TaGa2 (Cmcm) | DFT-r2SCAN | density of states at the Fermi energy 0.32 per eV per atom
UIrSi3 (I4mm) | DFT-r2SCAN | plasma frequency 2.21 eV | rms electron group velocity at EF 3.00 ×10⁵ m/s | resistivity–mean free path product (ρλ) 32.5 ×10⁻¹⁶ Ω m² | ħω_p,min 2.11 eV | Drude plasma energy (maximum over directions) 2.41 eV | ρλ product along the best axis 30.8 ×10⁻¹⁶ Ω m²
SnTe2 (Ibam) | r²SCAN+rVV10 | principal EFG component Vzz at the Sn site 1.97 ×10²¹ V/m² | EFG asymmetry (Sn) 0.23 | principal EFG component Vzz at the Te site -60.6 ×10²¹ V/m² | EFG asymmetry (Te) 0.27
Sm2AlGe6 (C2/m) | DFT-r2SCAN | ⟨V_Bader⟩(Sm) 19.4 Å3 | ⟨V_Bader⟩(Al) 8.4 Å3 | ⟨V_Bader⟩(Ge) 23.2 Å3
BaCu2SnS4 (CBTS) (C2) | DFT-r2SCAN | incompressibility 39 GPa
K2NaZnH5 (I4/mcm) | DFT-r2SCAN | me* (DOS) 0.53 m_0 | effective density of states in the conduction band at 300 K 9.8e+18 cm^-3 | energy offset of the second conduction band from the first 1.08 eV | hole effective mass 8.0 m_0 | mh* (DOS) 6.4 m_0 | effective DOS Nv (T = 300 K) 4.1e+20 cm^-3
EuCo8P5 (Pmmn) | DFT-r2SCAN | enthalpy of formation -0.6 eV/atom
Zr2Mn2Ge2C (I4/mmm) | DFT-r2SCAN | enthalpy of formation -0.6 eV/atom